{"formula": "oxygen vacancy near the a-SiO2/β-Ga2O3(-201) interface", "case": "1.7 Å into the β-Ga2O3 from interface 1, total charge 0, reaction: the O vacancy + H2 → 2 H on its cations", "xc": "r²SCAN", "remark": "one path at one site in one model; not checked against measurements", "energy of the transition state relative to the neutral site alone and H2 in the gas [eV]": 2.11, "energy of the final state relative to the neutral site alone and H2 in the gas [eV]": 0.16}
{"formula": "the reaction SiH2Cl2* → SiHCl2* + H* on Co/Si-terminated CoSi(100) precovered with 3.2 Me-amd per nm²", "case": "1.56 nm² cell, Me-amd: N,N'-dimethylacetamidinate", "xc": "rev-vdW-DF2", "remark": "not checked against measurements; it may split as it lands; the layer rearranges into a lower form than its reference; the layer has a lower arrangement that the search missed", "reaction energy (each species adsorbed separately) [eV]": -0.47}